Task: estimate the HSE06 result for a native N interstitial (N_{i}) in Ge2N2O (Cmc2_1) (remark: further charges may be stable).
Answer: ε(3+/+) − E_v 1.04 eV, E_c − ε(3+/+) 3.39 eV, ε(+/0) − E_v 1.09 eV, E_c − ε(+/0) 3.34 eV, ε(0/-) − E_v 4.04 eV and E_c − ε(0/-) 0.39 eV

Q: What does r²SCAN+rVV10 with HSE06 band edges give for the H interstitial (H_{i}) in CdSe2Zn (P-4m2) (under the most favorable growth conditions for the defect)?
A: The energy of defect formation with the Fermi level at the gap centre is 1.70 eV.

Task: estimate the r²SCAN result for the (20-1) surface of VAs2 (C2/m) (ending in As over As and V).
Answer: γ_surf 0.97 J m-2

Q: What does r²SCAN+rVV10 give for NaCl·H2O (Pmma)?
A: The E_form is -1.49 eV atom⁻¹.